Calculated properties

ordered PtCd$_{0.5}$Zn$_{0.5}$ [P4/mmm] was studied in r²SCAN, where its 400–700 nm absorption cross section per volume of a sphere in water in the small-particle limit equals 21 μm²/μm³ and its 700–1350 nm absorption cross section per volume of a sphere in water in the small-particle limit equals 5.9 μm²/μm³.